Computed values

## Ag2WS4 (I-42m)
r²SCAN+rVV10 results
lattice constant a: 5.910 Å
lattice constant c: 9.601 Å
density: 5.227 g/cm³
mean distance to the nearest neighbour: 2.318 Å
shortest distance from S to its first shell of neighbours: 2.237 Å
longest distance from S to its first shell of neighbours: 2.520 Å

## K2MgZnSTe2 (Cm)
DFT-r2SCAN results
density: 3.503 g/cm³
mean distance to the nearest neighbour: 2.677 Å
lattice constant a: 13.94 Å
lattice constant b: 4.404 Å
lattice constant c: 8.218 Å
β of the conventional cell: 121.2 °

## half-Heusler MgCuSb
DFT-PBEsol results
bulk modulus: 75 GPa

## Hf2Zr2Al3 (P6/mmm)
PET-OMat-S (machine-learned potential) results
elastic constant C44: 66.41 GPa
Poisson's ratio (Hill average): 0.227
longitudinal speed of sound in a polycrystal: 5.086 km/s
transverse speed of sound in a polycrystal: 3.022 km/s
elastic Debye temperature: 370.1 K

## RbIBrCl (R3m)
DFT-r2SCAN results
density: 3.762 g/cm³
mean distance to the nearest neighbour: 2.855 Å
mean distance from Br to its nearest neighbour: 2.689 Å
mean distance from Cl to its nearest neighbour: 2.587 Å

## CdHgS2 (Pmn21)
Stillinger-Weber (force field) results
volume: 25.0 Å³/atom

## Mn4Pd4BiSb3 (P-43m)
TM results
remark: doubtful
density of states within about 0.4 eV of the Fermi level: 0.291 states/eV per atom

## rhombohedral ScCuO2, under uniaxial strain of -2.4% in the [0001] direction
PET-MAD-S 1.6 (machine-learned potential) results
energy relative to the unstrained cell: 7.773 meV/atom
uniaxial stress, positive in tension: -8.046 GPa